We ran r2SCANh+SOC on Au4Rb4Se2TeS in Imm2 and found that its energy of mixing from Rb2Au2SeTe and Rb2Au2SeS in the Amm2 structure is 1.974 meV/atom.